Computed values

GGA-PBEsol predicts that monoclinic Ba2AlGaSi2H2 (Cm) has an orientationally averaged effective hole mass (harmonic average) of 0.654 m0, a VRH shear modulus G of 41.77 GPa, an E_VRH of 99.37 GPa, a maximum zone-centre vibrational frequency of the computational cell of 1260 cm-1, a mixing enthalpy with respect to P3m1 BaGaSiH and P3m1 BaAlSiH of 1.000 meV atom⁻¹ and a Poisson's ratio from the Hill-averaged bulk and shear moduli of 0.189. GGA-PBEsol predicts that tetragonal Ag2AlGaTe4 (I-4) has an orientationally averaged effective hole mass (harmonic average) of 0.156 m0, a VRH shear modulus G of 17.83 GPa, an E_VRH of 47.76 GPa, a maximum zone-centre vibrational frequency of the computational cell of 297.8 cm-1, a mixing enthalpy with respect to I-42d AgGaTe2 and I-42d AgAlTe2 of 0.956 meV atom⁻¹ and a Poisson's ratio from the Hill-averaged bulk and shear moduli of 0.340. r²SCAN predicts that alpha-calcium difluoride has an orientationally averaged effective hole mass (harmonic average) of 1.983 m0. GGA-PBE gives cubic InB3N4 (P-43m) (under biaxial strain of +1.5% in the (001) plane, other dimensions fixed) an orientationally averaged effective hole mass (harmonic average) of 0.923 m0, a strain energy of 6.477 meV atom⁻¹ and a direction-averaged in-plane stress σip (positive for tension) of 8.605 GPa. GGA-PBEsol predicts that w-boron nitride (P63mc) (under +2.25% shear between [11-20] and [0001]) has an orientationally averaged effective hole mass (harmonic average) of 0.686 m0, a strain energy of 3.099 meV atom⁻¹ and a τ of 7.487 GPa. rSCAN predicts that B1 calcium monosulfide has an orientationally averaged effective hole mass (harmonic average) of 0.514 m0. GGA-PBE gives ScAlN2 (P3m1) (-4.5% biaxial strain in the (0001) plane, other dimensions held) an orientationally averaged effective hole mass (harmonic average) of 1.847 m0, a strain energy of 65.74 meV atom⁻¹ and a direction-averaged in-plane stress σip (positive for tension) of -20.14 GPa. GGA-PBEsol predicts that trigonal HfSiC2 (P3m1) (-2.4% [1-100] uniaxial strain, lateral dimensions fixed) (remark: doubtful) has an orientationally averaged effective hole mass (harmonic average) of 0.682 m0. PBEsol+U predicts that hexagonal MgZnO2 (P-6m2) (under biaxial strain of -3% in the (0001) plane, other dimensions fixed) has an orientationally averaged effective hole mass (harmonic average) of 1.072 m0, a strain energy of 23.84 meV atom⁻¹ and a direction-averaged in-plane stress σip (positive for tension) of -12.49 GPa. GGA-PBEsol predicts that calcite calcium carbonate (+3% [0001] uniaxial strain) has an orientationally averaged effective hole mass (harmonic average) of 2.452 m0, a strain energy of 1.560 meV atom⁻¹ and an applied uniaxial stress (σ > 0 for tension) of 1.626 GPa. GGA-PBE gives trigonal BeZnS2 (P3m1) an orientationally averaged effective hole mass (harmonic average) of 0.563 m0. GGA-PBE gives cubic caesium auride (Pm-3m) an orientationally averaged effective hole mass (harmonic average) of 0.151 m0.